Simulation summary

| Compound | Space group | Method | Remark | net spin moment [Bohr magnetons per atom] |
|---|---|---|---|---|
| In7Te8I5 | P1 | r2SCAN+rVV10 | - | 0.00 |
| NiRh2 | P63/mmc | r²SCAN | - | 0.86 |
| TaSi2AsP3 | Pnma | r²SCAN | - | 0.00 |
| Pd30Zn4As | C2/m | r²SCAN | the magnetic order is undecided | 0.13 |
| BiPtTe | P3m1 | r2SCAN+D4 | - | 0.00 |
| Pt2GaSi3 | R3m | r²SCAN | - | 0.00 |
| CsLaNb2O7 | Pmc21 | r²SCAN | - | 0.00 |
| vulcanite copper(II) telluride | - | r²SCAN | - | 0.00 |
| Co3Cu2Si | P21/m | r²SCAN | the magnetic order is undecided | 0.76 |
| AcWO4 | Cmcm | r²SCAN | - | 0.00 |
| AgGaP2S6 | P21 | r2SCAN+rVV10 | - | 0.00 |
| Rb5Na2Ag8V5O20 | I-4 | r2SCAN+rVV10 | - | 0.00 |
| Ta19Nb4Pb2 | I4/m | r²SCAN | - | 0.00 |
| MnAt2 | P-3m1 | r2SCAN+rVV10 | - | 0.00 |
| LiY4Si3 | I4/mcm | r²SCAN | - | 0.00 |
| PbLuO2 | R-3m | r²SCAN | - | 0.00 |